ωB97M-V/SMD//B3LYP-D4 run on second transition state in the aqueous oxidation of the Si-Si bond of SiH(SiH3)2-SiH3 (a cluster model of silicon) by H2O2, 3 further explicit waters, etchant at 1 mol/L, multistep oxidation; at this point: Si-O forms, Si-Si breaks, O-O breaks and H transfer finished: Si-Si Wiberg bond order (bond to the leaving group) = 0.73, intrinsic atomic orbital charge on the central Si = -0.01 e, intrinsic atomic orbital charge on the leaving Si = 0.64 e, Si-O Wiberg bond order (forming bond) = 0.15
ωB97M-V/SMD//B3LYP-D4 run on the second transition state in the aqueous oxidation of the Si-Si bond of Si(GeH3)(SiH3)(OH)-SiH3 (a cluster model of SiGe) by H2O2, 3 further explicit waters, etchant at 1 mol/L, multistep oxidation; at this point: Si-O forms, Si-Si breaks, O-O breaks and 2 H transfers finished: Si-Si Wiberg bond order (bond to the leaving group) = 0.73, intrinsic atomic orbital charge on the central Si = 0.81 e, intrinsic atomic orbital charge on the leaving Si = 0.34 e
ωB97M-V/SMD//B3LYP-D4 run on the second transition state in the aqueous cleavage of the Si-Si bond of SiH2-SiH2 in the ring SiH2(SiH2)3 (a cluster model of amorphous silicon) by HF, 3 further explicit waters, etchant at 1 mol/L, associative path; at this point: Si-Si breaks finished: Si-Si Wiberg bond order (bond to the leaving group) = 0.66, intrinsic atomic orbital charge on the central Si = 0.57 e, intrinsic atomic orbital charge on the leaving Si = -0.08 e
ωB97M-V/SMD//B3LYP-D4 run on the first intermediate in the aqueous cleavage of the Si-Si bond of SiH(GeH3)2-SiH3 (a cluster model of SiGe) by OH⁻, 3 further explicit waters, etchant at 1 mol/L, associative path; at this point: adduct finished: Si-Si Wiberg bond order (bond to the leaving group) = 0.98, intrinsic atomic orbital charge on the central Si = 0.55 e, intrinsic atomic orbital charge on the leaving Si = 0.35 e, Si-O Wiberg bond order (new bond) = 0.51
ωB97M-V/SMD//B3LYP-D4 run on first transition state in the aqueous cleavage of the Si-Si bond of Si(OSiH3)3-SiH3 (a cluster model of silicon under its native oxide) by water, 3 further explicit waters, in pure water, associative path; at this point: Si-O forms and 2 H transfers finished: Si-Si Wiberg bond order (bond to the leaving group) = 0.86, intrinsic atomic orbital charge on the central Si = 1.50 e, intrinsic atomic orbital charge on the leaving Si = 0.28 e, Si-O Wiberg bond order (forming bond) = 0.51
ωB97M-V/SMD//B3LYP-D4 run on the first transition state in the aqueous cleavage of the Si-Si bond of Si(SiH3)(OH)2-SiH3 (a cluster model of silicon) by water (helped by H3PO4), 3 further explicit waters, etchant at 1 mol/L, direct path with no adduct; at this point: Si-O forms, Si-Si breaks and H transfer finished: Si-Si Wiberg bond order (bond to the leaving group) = 0.24, intrinsic atomic orbital charge on the central Si = 1.43 e, intrinsic atomic orbital charge on the leaving Si = -0.23 e, Si-O Wiberg bond order (forming bond) = 0.65
ωB97M-V/SMD//B3LYP-D4 run on first intermediate in the aqueous cleavage of the Si-Si bond of Si(SiH3)(OH)2-SiH3 (a cluster model of silicon) by F⁻, 3 further explicit waters, etchant at 1 mol/L, associative path; at this point: adduct finished: Si-Si Wiberg bond order (bond to the leaving group) = 0.90, intrinsic atomic orbital charge on the central Si = 1.15 e, intrinsic atomic orbital charge on the leaving Si = 0.29 e, Si-F Wiberg bond order (new bond) = 0.40
ωB97M-V/SMD//B3LYP-D4 run on aqueous Si(OH)F-Si on an edge of a ten-atom cage cut from silicon and capped with H, as on a (100) face, prior to attack on the bond marked by the dash finished: Si-Si Wiberg bond order (bond to the leaving group) = 0.93, intrinsic atomic orbital charge on the central Si = 1.17 e, intrinsic atomic orbital charge on the leaving Si = -0.03 e, HOMO energy = -9.118 eV, LUMO energy (may be a diffuse state) = 0.292 eV
ωB97M-V/SMD//B3LYP-D4 run on first intermediate in the aqueous cleavage of the Si-Si bond of Si(OSiH3)2(SiH3)-SiH3 (a cluster model of silicon under its native oxide) by HF2⁻, 3 further explicit waters, etchant at 1 mol/L, associative path; at this point: adduct finished: Si-Si Wiberg bond order (bond to the leaving group) = 0.91, intrinsic atomic orbital charge on the central Si = 1.11 e, intrinsic atomic orbital charge on the leaving Si = 0.31 e, Si-F Wiberg bond order (new bond) = 0.36
ωB97M-V/SMD//B3LYP-D4 run on first transition state in the aqueous cleavage of the Si-Si bond of Si(SiH3)2(OH)-SiH3 (a cluster model of silicon) by OH⁻, 3 further explicit waters, etchant at 1 mol/L, associative path; at this point: Si-O forms and H transfer finished: Si-Si Wiberg bond order (bond to the leaving group) = 0.96, intrinsic atomic orbital charge on the central Si = 0.52 e, intrinsic atomic orbital charge on the leaving Si = 0.37 e, Si-O Wiberg bond order (forming bond) = 0.09
ωB97M-V/SMD//B3LYP-D4 run on the first transition state in the aqueous cleavage of the Si-Si bond of Si(OH)3-SiH3 (a cluster model of silicon) by HF with H3O⁺, 3 further explicit waters, etchant at 1 mol/L, its parts already together, associative path; at this point: Si-F forms and H transfer finished: Si-Si Wiberg bond order (bond to the leaving group) = 0.91, intrinsic atomic orbital charge on the central Si = 1.51 e, intrinsic atomic orbital charge on the leaving Si = 0.33 e, Si-F Wiberg bond order (forming bond) = 0.24
ωB97M-V/SMD//B3LYP-D4 run on second transition state in the aqueous cleavage of the Si-Si bond of SiF-Si at a corner of a ten-atom cage cut from silicon and capped with H, as on a (111) face (a cluster model of silicon) by water, 3 further explicit waters, in pure water, associative path; at this point: Si-Si breaks and 2 H transfers finished: Si-Si Wiberg bond order (bond to the leaving group) = 0.10, intrinsic atomic orbital charge on the central Si = 1.08 e, intrinsic atomic orbital charge on the leaving Si = -0.35 e
ωB97M-V/SMD//B3LYP-D4 run on intermediate in the aqueous oxidation of the Si-Si bond of SiF-Si under the dimer of a nine-atom cage cut from Si(100) and capped with H (a cluster model of silicon) by HO2⁻, 3 further explicit waters, etchant at 1 mol/L, multistep oxidation; at this point: adduct finished: Si-Si Wiberg bond order (bond to the leaving group) = 0.91, intrinsic atomic orbital charge on the central Si = 0.78 e, intrinsic atomic orbital charge on the leaving Si = 0.17 e, Si-O Wiberg bond order (new bond) = 0.62
ωB97M-V/SMD//B3LYP-D4 run on intermediate in the aqueous oxidation of the Si-Si bond of SiF-Si at a corner of a ten-atom cage cut from silicon and capped with H, as on a (111) face (a cluster model of silicon) by H2O2, 3 further explicit waters, etchant at 1 mol/L, multistep oxidation; at this point: adduct finished: Si-Si Wiberg bond order (bond to the leaving group) = 0.77, intrinsic atomic orbital charge on the central Si = 0.72 e, intrinsic atomic orbital charge on the leaving Si = 0.09 e, Si-O Wiberg bond order (new bond) = 0.62
ωB97M-V/SMD//B3LYP-D4 run on intermediate in the aqueous cleavage of the Si-Si bond of SiH2F-SiH3 (a cluster model of silicon) by HF, 3 further explicit waters, etchant at 1 mol/L, associative path; at this point: adduct finished: Si-Si Wiberg bond order (bond to the leaving group) = 0.96, intrinsic atomic orbital charge on the central Si = 0.95 e, intrinsic atomic orbital charge on the leaving Si = 0.32 e
ωB97M-V/SMD//B3LYP-D4 run on second transition state in the aqueous cleavage of the Si-Si bond of SiF-Si across the dimer of a nine-atom cage cut from Si(100) and capped with H (a cluster model of silicon) by HF2⁻, 3 further explicit waters, etchant at 1 mol/L, associative path; at this point: Si-Si breaks finished: Si-Si Wiberg bond order (bond to the leaving group) = 0.21, intrinsic atomic orbital charge on the central Si = 1.09 e, intrinsic atomic orbital charge on the leaving Si = -0.39 e
ωB97M-V/SMD//B3LYP-D4 run on first transition state in the aqueous cleavage of the Si-Si bond of SiH(SiH3)(OH)-SiH3 (a cluster model of silicon) by HF, 3 further explicit waters, etchant at 1 mol/L, associative path; at this point: Si-F forms and 2 H transfers finished: Si-Si Wiberg bond order (bond to the leaving group) = 0.96, intrinsic atomic orbital charge on the central Si = 0.71 e, intrinsic atomic orbital charge on the leaving Si = 0.37 e, Si-F Wiberg bond order (forming bond) = 0.24
ωB97M-V/SMD//B3LYP-D4 run on first transition state in the aqueous cleavage of the Si-Si bond of SiH2(SiH3)-SiH3 (a cluster model of silicon) by F⁻ with NH4⁺, 3 further explicit waters, etchant at 1 mol/L, its parts already together, associative path; at this point: Si-F forms finished: Si-Si Wiberg bond order (bond to the leaving group) = 1, intrinsic atomic orbital charge on the central Si = 0.31 e, intrinsic atomic orbital charge on the leaving Si = 0.38 e, Si-F Wiberg bond order (forming bond) = 0.14
ωB97M-V/SMD//B3LYP-D4 run on intermediate in the aqueous oxidation of the Si-Si bond of SiH2(OH)-Si(SiH3)3 (a cluster model of silicon) by peracetic acid, 3 further explicit waters, etchant at 1 mol/L, multistep oxidation; at this point: adduct finished: Si-Si Wiberg bond order (bond to the leaving group) = 0.84, intrinsic atomic orbital charge on the central Si = 0.97 e, intrinsic atomic orbital charge on the leaving Si = -0.24 e
ωB97M-V/SMD//B3LYP-D4 run on intermediate in the aqueous cleavage of the Si-Si bond of Si(SiH3)2(OH)-SiH3 (a cluster model of silicon) by water, 3 further explicit waters, in pure water, associative path; at this point: adduct finished: Si-Si Wiberg bond order (bond to the leaving group) = 0.91, intrinsic atomic orbital charge on the central Si = 0.76 e, intrinsic atomic orbital charge on the leaving Si = 0.28 e
ωB97M-V/SMD//B3LYP-D4 run on first transition state in the aqueous oxidation of the Si-Si bond of Si(OH)3-SiH3 (a cluster model of silicon) by HO2⁻, 1 further explicit water, etchant at 1 mol/L, multistep oxidation; at this point: Si-O forms finished: Si-Si Wiberg bond order (bond to the leaving group) = 0.88, intrinsic atomic orbital charge on the central Si = 1.54 e, intrinsic atomic orbital charge on the leaving Si = 0.27 e, Si-O Wiberg bond order (forming bond) = 0.18
ωB97M-V/SMD//B3LYP-D4 run on intermediate in the aqueous oxidation of the Si-Si bond of Si(SiH3)F2-SiH3 (a cluster model of silicon) by H2O2, 3 further explicit waters, etchant at 1 mol/L, multistep oxidation; at this point: adduct finished: Si-Si Wiberg bond order (bond to the leaving group) = 0.89, intrinsic atomic orbital charge on the central Si = 1.16 e, intrinsic atomic orbital charge on the leaving Si = 0.31 e, Si-O Wiberg bond order (new bond) = 0.47
ωB97M-V/SMD//B3LYP-D4 run on first transition state in the aqueous cleavage of the Si-Si bond of Si(SiH3)F2-SiH3 (a cluster model of silicon) by water (helped by H3PO4), 3 further explicit waters, etchant at 1 mol/L, associative path; at this point: Si-O forms and H transfer finished: Si-Si Wiberg bond order (bond to the leaving group) = 0.94, intrinsic atomic orbital charge on the central Si = 1.12 e, intrinsic atomic orbital charge on the leaving Si = 0.35 e, Si-O Wiberg bond order (forming bond) = 0.31
ωB97M-V/SMD//B3LYP-D4 run on intermediate in the aqueous cleavage of the Si-Si bond of Si(OSiH3)(SiH3)(OH)-SiH3 (a cluster model of silicon with oxygen) by F⁻, 3 further explicit waters, etchant at 1 mol/L, associative path; at this point: adduct finished: Si-Si Wiberg bond order (bond to the leaving group) = 0.90, intrinsic atomic orbital charge on the central Si = 1.13 e, intrinsic atomic orbital charge on the leaving Si = 0.30 e, Si-F Wiberg bond order (new bond) = 0.37
ωB97M-V/SMD//B3LYP-D4 run on second transition state in the aqueous oxidation of the Si-Si bond of Si(SiH3)F2-SiH3 (a cluster model of silicon) by HOCl, 3 further explicit waters, etchant at 1 mol/L, multistep oxidation; at this point: Si-O forms, Si-Si breaks and O-Cl breaks finished: Si-Si Wiberg bond order (bond to the leaving group) = 0.72, intrinsic atomic orbital charge on the central Si = 1.24 e, intrinsic atomic orbital charge on the leaving Si = 0.34 e
ωB97M-V/SMD//B3LYP-D4 run on intermediate in the aqueous oxidation of the Si-Si bond of Si(OH)-Si across the dimer of a nine-atom cage cut from Si(100) and capped with H (a cluster model of silicon) by HO2⁻, 3 further explicit waters, etchant at 1 mol/L, multistep oxidation; at this point: adduct finished: Si-Si Wiberg bond order (bond to the leaving group) = 0.87, intrinsic atomic orbital charge on the central Si = 0.81 e, intrinsic atomic orbital charge on the leaving Si = -0.04 e
ωB97M-V/SMD//B3LYP-D4 run on the second transition state in the aqueous cleavage of the Si-Si bond of Si(SiH3)(OH)2-SiH3 (a cluster model of silicon) by HF, 3 further explicit waters, etchant at 1 mol/L, associative path; at this point: Si-Si breaks and 2 H transfers finished: Si-Si Wiberg bond order (bond to the leaving group) = 0.13, intrinsic atomic orbital charge on the central Si = 1.53 e, intrinsic atomic orbital charge on the leaving Si = -0.26 e
ωB97M-V/SMD//B3LYP-D4 run on aqueous SiH(OH)-Si on an edge of a ten-atom cage cut from silicon and capped with H, as on a (100) face, prior to attack on the bond marked by the dash finished: Si-Si Wiberg bond order (bond to the leaving group) = 0.94, intrinsic atomic orbital charge on the central Si = 0.74 e, intrinsic atomic orbital charge on the leaving Si = -0.02 e, HOMO energy = -9.195 eV, LUMO energy (may be a diffuse state) = 0.374 eV
ωB97M-V/SMD//B3LYP-D4 run on second transition state in the aqueous oxidation of the Si-Si bond of Si(OH)3-SiH3 (a cluster model of silicon) by H2O2, 3 further explicit waters, etchant at 1 mol/L, multistep oxidation; at this point: H transfer finished: Si-Si Wiberg bond order (bond to the leaving group) = 0.85, intrinsic atomic orbital charge on the central Si = 1.51 e, intrinsic atomic orbital charge on the leaving Si = 0.28 e
ωB97M-V/SMD//B3LYP-D4 run on the second transition state in the aqueous cleavage of the Si-Si bond of Si(SiH3)(CH3)(OH)-SiH3 (a cluster model of silicon with carbon) by HF, 3 further explicit waters, etchant at 1 mol/L, associative path; at this point: Si-Si breaks and 2 H transfers finished: Si-Si Wiberg bond order (bond to the leaving group) = 0.18, intrinsic atomic orbital charge on the central Si = 1.39 e, intrinsic atomic orbital charge on the leaving Si = -0.26 e
ωB97M-V/SMD//B3LYP-D4 run on second transition state in the aqueous oxidation of the Si-Si bond of SiH-Si at a corner of a ten-atom cage cut from silicon and capped with H, as on a (111) face (a cluster model of silicon) by HO2⁻, 3 further explicit waters, etchant at 1 mol/L, multistep oxidation; at this point: Si-O forms, Si-Si breaks and O-O breaks finished: Si-Si Wiberg bond order (bond to the leaving group) = 0.60, intrinsic atomic orbital charge on the central Si = -0.06 e, intrinsic atomic orbital charge on the leaving Si = 0.62 e, Si-O Wiberg bond order (forming bond) = 0.14
ωB97M-V/SMD//B3LYP-D4 run on the second transition state in the aqueous cleavage of the Si-Si bond of Si(OH)3-SiH3 (a cluster model of silicon) by OH⁻, 6 further explicit waters, etchant at 1 mol/L, associative path; at this point: Si-Si breaks finished: Si-Si Wiberg bond order (bond to the leaving group) = 0.44, intrinsic atomic orbital charge on the central Si = 1.75 e, intrinsic atomic orbital charge on the leaving Si = -0.13 e